* reaction MoO2(acac)* → MoO(acac)* + O* on Mo(321), acac: acetylacetonate: r2SCAN+rVV10//rev-vdW-DF2 (remark: this method puts whole depositions too far uphill) energy change of the surface reaction, each species adsorbed on its own -0.92 eV
* dissociation of adsorbed CH₃C(C)C(C)CH₂ into adsorbed CH₂C(C)C(C)CH₂ and H on Ru(0001): optB88-vdW//rev-vdW-DF2 (remark: not checked against measurements) energy change of the surface reaction, each species adsorbed on its own 0.08 eV
* dried amorphous SiO2, with strained, exposed Si and 1.4 free OH per nm², reaction [C6H6N]* + Ru(tmm)(CO)3 → [C6H6N]Ru(tmm)(CO)2* + CO (Ru(tmm)(CO)3 = tricarbonyl(trimethylenemethane)ruthenium) at a full inhibitor layer of aniline (bound by aniline → C6H6N* + H*; 1.4 per nm²), less one molecule per cell,, 1.45 nm² cell: optB88-vdW//r2SCAN+rVV10 (remark: not checked against measurements; one patch of a glass that a learned potential made; the separated products may be too high; the slab has a lower form) energy of the separated products relative to the separated reactants 1.39 eV